First-principles data

slab model of the orthorhombic Pca21 Hf0.5Zr0.5O2 (011) surface (free-standing, 12 cation layers), spontaneous polarization along c, Hf/Zr/Hf/Zr plane sequence, 1 OH⁻/37 Å² added to the + face, 1 H⁺/37 Å² to the − face | r2SCAN+rVV10 (remark: not checked against measurements; rough, as the bare film leaves this phase) | ΔE per surface charge pair added by H2O uptake, vs. the bare slab (negative if favorable): -1.928 eV
slab model of the orthorhombic Pca21 HfO2 (011) surface (free-standing, 8 cation layers), polarization along c, per 37 Å² cell: 3 H2O on each side, 1 H⁺ removed from the positive side and added to the negative side | LDA on r2SCAN+rVV10 geometries (remark: not checked against measurements; rough, as the bare film leaves this phase) | H2O uptake energy per cell with respect to the clean slab (negative values favor uptake): -9.864 eV
a free-standing (011) film of 8 cation layers cut from polar orthorhombic (Pca21) ZrO2, polar axis c, with 1 H2O taken up on each face per 38 Å² cell | one-shot HSE06 on r2SCAN+rVV10 orbitals and geometries (remark: the same calculation in r2SCAN+rVV10 missed its lab check; includes the effect of the field from its faces' net charge; it may have no barrier to the lower form; rough, as the bare film leaves this phase; only metastable) | ΔE per adsorbed H2O with respect to the clean film (negative when adsorption is favored): -0.789 eV